First-principles data

Calculations on the Σ5 (310)[001] symmetric tilt coincidence-site-lattice boundary in CsCl-type NiAl with Zr occupying the Al site (one Al atom replaced by solute per 0.78 nm² of GB, 1.3 Å from the boundary plane) with r²SCAN (remark: not checked against measurements) yield a segregation energy relative to a substitutional site in bulk NiAl (negative = favorable segregation) of -0.10 eV.
With RPBE, we obtain for Al-site Ni at the commensurate NiAl(110)/3C-SiC(111) heterointerface, Si-terminated on the SiC side (1.16 nm² per antisite atom, 10:14 surface unit cells, rotation angle 10.9°, misfit strains of 1.4% and -0.6% taken up by SiC) (remark: not checked against measurements; an idealized interface, with no sites tried inside the SiC) a segregation energy at the most stable site, relative to a substitutional site in bulk NiAl (negative = favorable segregation) of -0.33 eV.
With RPBE, we obtain for Cl substituting for Al at the coincidence interface of NiAl(110) with bcc Ta(110) (1 solute per 0.70 nm², 2:3 surface unit cell match, twist angle 0°, Ta strain 0.1% and 0.1%) (remark: not checked against measurements; an idealized interface, with no sites tried inside the Ta) a segregation energy at the most stable site, relative to a substitutional site in bulk NiAl (negative = favorable segregation) of -1.57 eV.
With r2SCAN+rVV10, we obtain for Cl substituting for Ni at the coincidence interface of NiAl(110) with two sheets of graphene (substituting on the most open Ni site, one solute atom per 1.04 nm², matched at 9:20 surface cells, rotated by 30°, graphene strained by 0.8% and -1.2%) (remark: not checked against measurements; an idealized interface, with no sites tried inside the graphene; the solute relaxes over 1 Å off that site) a segregation energy relative to a substitutional site in bulk NiAl (negative = favorable segregation) of -4.30 eV.
Calculations on NiAl(110)/SiO2(0001) coincidence interface (α-quartz, O-terminated), Mn on Al site (solute at an Al site, 3.3 Å from the interface plane, 1.74 nm² of interface per solute atom, matching 15:8 surface unit cells, rotated 30°, SiO2 at 2.9% and 0.8% strain) with r²SCAN (remark: not checked against measurements; an idealized interface, with no sites tried inside the SiO2; the partner has distorted) yield a segregation energy relative to a substitutional site in bulk NiAl (negative = favorable segregation) of -0.06 eV.